Calculated properties

Task: estimate the EAM (force field) result for Al2Mo [P-3m1] (remark: doubtful).
Answer: minimum optical phonon frequency ω<sub>min</sub> at the Γ point (imaginary modes negative) 106.5 1/cm

Q: What does PBE+D3 give for HAsSe<sub>3</sub> [R-3, No. 148]?
A: The minimum optical phonon frequency ω<sub>min</sub> at the Γ point (imaginary modes negative) is -855.7 1/cm.